Crystal, Symmetry, System, Method, Result
tetragonal Pb2HfTiO6, No. 87, -, MACE-MPA-0 (machine-learned potential), energy of formation -2.58 eV per atom
InGaSeTe, R3m, -1% biaxial strain in the (0001) plane, PBE+D3(BJ), lattice constant a 4.010 Å; lattice constant c 25.21 Å; density 5.548 g/cm³; mean distance to the nearest neighbour 2.631 Å; shortest distance from Te to its first shell of neighbours 2.792 Å; longest distance from Te to its first shell of neighbours 2.792 Å